{"formula": "diamond-cubic Ge", "sg": "Fd-3m", "case": "P on Ge's site next to a vacancy of Ge, at the measured lattice, charge 0, spin 1/2, about Cs symmetry, nucleus: Ge with 3 Ge at 2.47 to 2.56 Å, 3.51 Å from the atom with the most spin, mean of 2 alike", "xc": "DD-PBE0 on HSE06 geometries", "remark": "probably depends on the cell's size; sensitive to the k-mesh; the isotropic part lacks core polarization", "isotropic ⁷³Ge hyperfine constant [MHz]": -27.4, "⁷³Ge anisotropic hf coupling A_aniso (A∥ = A_iso + 2A_aniso) [MHz]": -1.58}